Within vdW-DF-cx, a Fe dopant on a Sn site in A15 Nb₃Sn (Pm3̄n) (on 1 of 8 sublattice sites) (remark: doubtful) is found to have a largest spin moment on one atom of 0.036 μB.